1. hexagonal GaN, Ga-site Ca next to the H interstitial, charge +1, spin 1/2, about C1 symmetry, nucleus: Ga with 4 N at 1.92 to 1.96 Å, 1.96 Å from the atom with the most spin: r²SCAN on HSE06 geometries e²qQ/h for ⁶⁹Ga 15.5 MHz, local spin population from Voronoi analysis -0.006 electrons